Compound; Space group; Case; Method; Remark; Result
TiN/o-ZrO2/TiN stack in short circuit ((001)-oriented Pca2_1 film, Ti-terminated (111) electrodes); -; 8 cation planes thick, rock-salt TiN strained to fit the film, abrupt single-domain model, polarization counted from cubic fluorite, with 1/2 N added for each outermost cation at its top interface, polarized toward the top interface, at the interface that the polarization points away from; r²SCAN+rVV10; not checked against measurements; "distance between the film's outermost cation plane and the first electrode plane 2.78 angstrom; corrugation of the electrode plane nearest the film 0.18 angstrom; areal charge density σ of the nearer electrode half from Bader analysis 5.95 e/nm²; ⟨q_Bader⟩ of the film's outermost O atoms -1.41 e; maximum height of the film's O atoms above its outermost cation plane 1.65 angstrom"
Si (silicon); #227; Ta on an interstitial site at the Shockley partial with a 90° angle between Burgers vector and dislocation line, Burgers vector 1/6⟨112⟩, line along ⟨110⟩, glide plane (111), core structure: glide set, with the single-period reconstruction, one defect per 15.4 Å of line; HSE06 on r²SCAN geometries; "the same calculation in r2SCAN missed its lab check; the clean core has a lower form, which was corrected for"; "defect–dislocation interaction energy, attraction counted as positive, Fermi energy 0.1 eV above the valence band edge 0.73 eV; defect–dislocation interaction energy, attraction counted as positive, Fermi energy 0.98 eV above the valence band edge 1.01 eV"
gas-phase abstraction from RhH(PF3)4 by atomic hydrogen to form Rh(PF3)4 and H2; -; -; r²SCAN-D4//ωB97X-D3(BJ); the same calculation in ωB97M-V missed its lab check on transition metals' reaction enthalpies; enthalpy of reaction at 298 K -114.4 kJ mol⁻¹
dissociation of adsorbed CH2CHCCH into adsorbed CH2CHCC and H on the Si/Ti-terminated Ti5Si3(0001) surface; -; -; r²SCAN+rVV10//rev-vdW-DF2; "the same calculation in rev-vdW-DF2 missed its lab check; run without spin, with rev-vdW-DF2's change with spin added; the program warned about an electronic state"; "activation energy from the adsorbed reactant 1.47 eV; transition-state energy relative to the gas-phase reactant -3.48 eV"
clean (111) surface of Cu2O; -; "surface O atom (bonded to H and Cu, and to Si of the adsorbate; donating an H bond to O; 1.1 Å above the adsorbate-free surface's top heavy atom) beside reacted SiHMe3 (split into C3H9Si (on O) and OH (with O from the slab, with no bond to the surface)), surface concentration Γ = 0.81 nm⁻²"; HSE06 ΔSCF on r²SCAN+rVV10 geometries; "its lab check passed, but had no case like this; another termination may be more stable; the surface is metastable, as it has a lower form; includes a rearrangement of the slab; other products may be lower"; "BE(O 1s) relative to E_vac of the surface prior to adsorption (single-line experimental calibration) 537.91 eV; O 1s BE shift from the substrate signal 2.24 eV"
hexagonal lanthanum oxide; #164; pair made of a Hf dopant on a La site and an interstitial H atom, charge +2, C1 symmetry, local vibrational mode: the 3rd highest of 3 found about its light atoms, a bend or wag of H across its bond to O; HSE06 at r²SCAN's lattice; -; harmonic wavenumber ν̃ 968 cm^-1
Mo3Si (trimolybdenum silicide); #223; Bi diffusing by the vacancy mechanism, Mo-substitutional, in a pair with V_Mo, rich limits at Δμ_i = 0 or zero vacancy formation energy, whichever is reached first, without other compounds; PBEsol on r²SCAN geometries; "the same calculation in r2SCAN missed its lab check; an upper bound; diffusion in real samples may be far faster"; "E_a for diffusion, equilibrium c_v, Mo-rich 3.80 eV; E_a for diffusion, equilibrium c_v, Si-rich 3.30 eV"
gaseous OPh; -; name: phenoxyl radical; G0W0@ωB97X-D3(BJ)//ωB97X-D3(BJ); not checked against measurements; "binding energy of occupied level 7, counted from the highest, with levels of like energy grouped 12.5 eV; binding energy of occupied level 8, counted from the highest, with levels of like energy grouped 13.2 eV; binding energy of occupied level 9, counted from the highest, with levels of like energy grouped 13.5 eV; binding energy of occupied level 10, counted from the highest, with levels of like energy grouped 13.7 eV; binding energy of occupied level 11, counted from the highest, with levels of like energy grouped 14.5 eV; binding energy of occupied level 12, counted from the highest, with levels of like energy grouped 14.8 eV"
bare Pd(111); -; ordered monolayer of the phosphonic acid C6H7O3P (R-PO(OH)2 → RPO3H* + ½ H2, R = phenyl), 4.36 molecules per nm², 2 per cell; r²SCAN+rVV10 on rev-vdW-DF2 geometries; "not checked against measurements; r2SCAN+rVV10's magnetism here may be an artefact"; bare-substrate work function 5.34 eV
VSi2 (vanadium disilicide); #180; freestanding 2.32 nm (0001) film, 11 atomic layers thick, [10-10] transport direction, T = 300 K; r2SCAN; "not checked against measurements; magnetic here, unlike the bulk, perhaps spuriously"; "ballistic conductance per unit width 7.55 G₀/nm; ballistic conductance per unit cross-sectional area 0.252 ×10¹⁵ S/m²; ballistic G/A as a fraction of the bulk value 0.627; conductivity normalised by its bulk value at the same constant τ 0.710; majority-spin ballistic conductance fraction G_maj/(G_maj + G_min) 47 %"
W(100) surface carrying 1.3 adsorbed fluorine atoms per nm², with no termination before adsorption; -; reaction F(g) → F(surface), in-plane supercell area: 0.80 nm2; RPBE//r²SCAN+rVV10; "r2SCAN+rVV10 missed its lab check; r2SCAN+rVV10's magnetism here may be an artefact"; mean energy of reaction for building up this coverage from zero -5.25 eV
the second transition state in the aqueous cleavage of the Si-O bond of Si(OH)2-O in the ring Si(OH)2O(SiH2O) (a cluster model of strained SiO2) by F⁻ with NH4⁺; -; "3 further explicit waters, etchant at 1 mol/L, its parts already together, associative path; at this point: Si-O breaks"; B3LYP-D4/C-PCM; -; "length of the Si–O bond to the leaving group 2.090 angstrom; magnitude of the imaginary frequency ν‡ 126 cm^-1"
RuO4 adsorption on GaN(0001) covered by OH on 0.75 and H2O on 0.25 of the top Ga atoms; -; adsorbed as the whole molecule, 0.95 per square nanometre; ωB97M-V//r²SCAN+rVV10; "not checked against measurements; the slab has an unscreened polarization field; the surface is metastable, as it has a lower form"; adsorption energy (negative if bound) -0.39 eV
organosilicate glass (SiCOH) with one methyl group to each Si (modelled as Si22C22O33H66); -; reaction Si-CH3 + CH3OH → Si-OCH3 + CH4 of one molecule with one Si-CH3 bond, at one 1.84 Å bond picked for a low transition state, with the attacked Si bonded to 3 O and 1 C, and the leaving C to 3 H and 1 Si at angles of 111°, 111° and 112° to the bond, at the transition state; r²SCAN+rVV10; the glass is a bond-switching model; "imaginary frequency (rest of the glass fixed) 887 cm^-1; Si–C distance for the scissile bond (attacked to departing atom) 2.13 angstrom; Si–O_mol distance at the attacked Si 1.88 angstrom; distance d(O–H) between the molecule's O and the H being transferred 1.31 angstrom; C(leaving)–H(transferred) distance 1.29 angstrom"
4H polytype of SiC (P6₃mc) with titanium substituted for 6.25% of its silicon atoms (3.0×10²¹ dopants per cm³); -; neutral dopant in a periodic supercell, quasi-cubic site with 4 C neighbors, undoped r2SCAN lattice parameters, 3m site symmetry, without SOC; LAK on r²SCAN geometries; "not checked against measurements; another form is close in energy, and other methods may prefer it"; host-band free-carrier density normalised to the dopant density 0.00
amorphous In-Ga-Zn-O (In:Ga:Zn = 2:1:1); -; "In atom (neighbours O at 2.16, 2.18, 2.22, 2.24 and 2.37 Å; H at 1.77 Å; nearest metal Ga at 2.89 Å; 1.77 Å from the defect) at interstitial H (charge -1; as H on metal; nearest metals In at 1.8 Å, In at 2.7 Å, Zn at 2.8 Å, Zn at 2.9 Å and Zn at 3.5 Å)"; r²SCAN ΔSCF; "not checked against measurements; a learned potential made the glass; usually not the lowest form at this charge; without the cell's charged background, about 0.2 eV higher per unit of positive charge"; In 3d XPS binding energy shift vs. the mean over In atoms in the defect-free film -0.13 eV